Simulation summary

formula  symmetry  case  method  remark  result
ordered Al0.5In1.5S3  R3  -  DFT (PBEsol)  -  longitudinal sound velocity vl (polycrystalline) 5.250 km/s; shear sound speed (polycrystalline) 2.591 km/s; θD from elastic constants 315.8 K
Sb2Se2Te  -  two-dimensional crystal, biaxial strain ε∥ = +1.5%  PBE+D3(BJ)  doubtful  conduction band minimum below the vacuum level 4.57 eV